Computed values

hexagonal Nb₂Ca₄S₉ (space group P6₃/m) | r²SCAN (remark: doubtful) | hole eff. mass (directional harmonic avg.) 1.137 m₀
GaAlB2N4 (space group R3m) | M11-L | hole eff. mass (directional harmonic avg.) 0.678 m₀
hexagonal HgSnSe₂ (space group P6₃mc) | r²SCAN+rVV10 (remark: doubtful) | hole eff. mass (directional harmonic avg.) 1.000 m₀
tetragonal BiTlLi₂O₄ (space group I-42m) | PBEsol | hole eff. mass (directional harmonic avg.) 0.801 m₀ | second-order elastic constant C11 178.2 GPa | second-order elastic constant C12 61.62 GPa | second-order elastic constant C13 54.24 GPa | second-order elastic constant C33 49.67 GPa
KTlBa2Br6 (space group R3) | rev-vdW-DF2 | hole eff. mass (directional harmonic avg.) 7.418 m₀ | Hill-averaged shear modulus GH 3.17 GPa | aggregate Young's modulus Y (VRH) 8.85 GPa | second-order elastic constant C11 24.45 GPa | second-order elastic constant C12 17.26 GPa
orthorhombic CuYSrS₃ (space group Cmcm) | PBEsol | hole eff. mass (directional harmonic avg.) 0.572 m₀
tetragonal SnAlNaTe₄ (space group I-4) | MS1 | hole eff. mass (directional harmonic avg.) 1.187 m₀
BaSeSO6 (space group R3) | HSE06+D3(BJ) | hole eff. mass (directional harmonic avg.) 2.207 m₀ | Hill-averaged shear modulus GH 3.56 GPa | aggregate Young's modulus Y (VRH) 9.41 GPa | second-order elastic constant C11 25.81 GPa | second-order elastic constant C12 18.30 GPa | second-order elastic constant C13 -1.39 GPa